{"formula": "Cs3Ga3C16(0001) surface", "sg": "P6/mmm, #191", "xc": "r2SCAN+rVV10", "γ_surf [J/m²]": 0.30}
{"formula": "YCdScTe4(110) surface", "sg": "Imma, #74", "xc": "r2SCAN+rVV10", "γ_surf [J/m²]": 0.54}
{"formula": "Na2MoO4(11-20) surface", "sg": "R-3, #148", "xc": "r²SCAN", "γ_surf [J/m²]": 0.35}
{"formula": "Sm3Ru4Ge13(110) surface", "sg": "Pm-3n, #223", "case": "a different cut", "xc": "r²SCAN", "γ_surf [J/m²]": 1.18}
{"formula": "Sc7VO12(110) surface", "sg": "C2/c, #15", "xc": "r²SCAN", "γ_surf [J/m²]": 1.42}
{"formula": "SrZnO2(101) surface", "sg": "Pnma, #62", "xc": "r2SCAN+rVV10", "γ_surf [J/m²]": 1.11}
{"formula": "BeZr2SiTe2(001) surface", "sg": "P-4m2, #115", "xc": "r²SCAN", "γ_surf [J/m²]": 0.07}
{"formula": "NaLiTlMgSbSe4(0001) surface", "sg": "R3m, #160", "xc": "r²SCAN", "remark": "may be polar", "γ_surf [J/m²]": 0.56}
{"formula": "TaNb2B4(010) surface", "sg": "Immm, #71", "xc": "r²SCAN", "γ_surf [J/m²]": 3.20}
{"formula": "Ti3Al2N2(10-17) surface", "sg": "R-3m, #166", "xc": "r2SCAN+rVV10", "γ_surf [J/m²]": 1.55}
{"formula": "(NH4)3RbSn4Cl12(010) surface", "sg": "P1, #1", "xc": "r²SCAN", "remark": "perhaps lowered by a distortion", "γ_surf [J/m²]": 0.11}
{"formula": "Y3Pd2(100) surface", "sg": "P4/mbm, #127", "xc": "r²SCAN", "γ_surf [J/m²]": 1.11}
{"formula": "Mg3CdTe4(100) surface", "sg": "P-4m2, #115", "xc": "r²SCAN", "γ_surf [J/m²]": 0.36}
{"formula": "B13C2", "sg": "R-3m", "case": "(01-15) surface", "xc": "r²SCAN", "γ_surf [J/m²]": 2.75}
{"formula": "Ni5Ge3(101) surface", "sg": "C2/c, #15", "case": "NSP calculation", "xc": "r²SCAN", "γ_surf [J/m²]": 1.46}
{"formula": "MgNi2As2(104) surface", "sg": "I4/mmm, #139", "case": "NSP calculation", "xc": "r²SCAN", "γ_surf [J/m²]": 0.38}